Simulation summary

1. monoclinic In1 Sb1 Se1 Te2 (C2/m): HSE06+D3(BJ) E_f -0.33 eV atom⁻¹
2. In3Ga2As4P (R3m): PET-OMAD-S (machine-learned potential) E_f -0.22 eV atom⁻¹
3. tetragonal Rb2TlTaSe4 (rubidium thallium tantalum selenide) (I-42m): PBEsol electron effective mass m* 0.99 m₀
4. trigonal Al2 Mg2 S3 Te2 (P-3m1), under 1.5 GPa: LDA calculated minimum vertical band gap 2.655 eV
5. orthorhombic Al2 In2 N3 Sb1 (Pmm2): LDA DOS within ~0.2 eV of EF 0.209 states/eV per atom
6. tetragonal Pb4CdS5 (lead cadmium sulfide) (I4/m): r²SCAN E_f -0.69 eV atom⁻¹
7. orthorhombic IrPdO4 (iridium palladium oxide) (Cmmm), ε_biax = +1.5% in the (001) plane: HSE06 lowest q = 0 optical phonon frequency ν_opt (minus sign if imaginary) 69.36 cm^-1
8. V2NiPd5 (I4/mmm): PBEsol enthalpy of mixing ΔH_mix from the Pm-3m end members VPd3 and VNi3 31.60 meV atom⁻¹, ν (Hill average) 0.299, longitudinal acoustic velocity (polycrystalline average) 5.725 km s⁻¹, polycrystalline transverse sound velocity 3.067 km s⁻¹, Debye characteristic temperature from elastic data 426.6 K
9. tetragonal CsRbCa2As2 (cesium rubidium calcium arsenide) (P4mm): PET-OMat-S (machine-learned potential) (remark: without LO-TO splitting) ω_max(Γ) 208 cm^-1
10. Hf2InAlC (P4/mmm): vdW-DF-cx (remark: doubtful: it includes the strain energy of another functional's geometry) E_f -0.30 eV atom⁻¹
11. tetragonal RbNaMg2As2 (rubidium sodium magnesium arsenide) (P4mm): r²SCAN volumetric mass density 3.147 g/cm^3, mean nearest-neighbour distance 2.920 angstrom, unit-cell parameter a 4.476 angstrom, cell parameter along the c axis 8.085 angstrom, average Rb-site bond length (13 nearest neighbors) 3.778 angstrom
12. delta′-NbN (P63/mmc), +0.75% uniaxial strain along [1-100]: TPSS DOS within ~0.2 eV of EF 0.203 states/eV per atom, average Fermi velocity 4.425 10⁵ m/s